r2SCAN+U predicts that CrVO₄ (chromium(III) vanadate) in #13 has a density of 4.81 g/cm³. r2SCAN meta-GGA predicts that Cs₂Mg₃Nb₂S₉ in #1 has a density of 2.71 g/cm³ and an energy above competing phases of 86 meV/atom. DFT (PBE) gives Al(CN₂)(NH₂) in #46 a density of 1.07 g/cm³ and a cohesive energy of 5.01 eV/atom. r2SCAN meta-GGA predicts that ZrFeSi in Pnma has a density of 6.29 g/cm³, an energy above competing phases of -41 meV/atom, a cohesive energy of 5.71 eV/atom and a states at Fermi level of 0.251 per eV per atom. DFT (PBE) predicts that LiLaAl₂B₆ in #139 has a density of 3.50 g/cm³, an energy above competing phases of 107 meV/atom, a cohesive energy of 5.34 eV/atom and a states at Fermi level of 0.23 per eV per atom. r2SCAN meta-GGA gives Fe₂ZnGaAl₄ in #65 a density of 4.78 g/cm³, an energy above competing phases of 45 meV/atom and a cohesive energy of 3.64 eV/atom. r2SCAN meta-GGA gives Ca2YGe2Si2 in P42/nmc a density of 3.97 g/cm³, a cohesive energy of 4.27 eV/atom and a states at Fermi level of 0.52 per eV per atom. r2SCAN+rVV10 predicts that TlMgCl3 in C2/c (no spin) has a density of 4.46 g/cm³ and a cohesive energy of 3.45 eV/atom.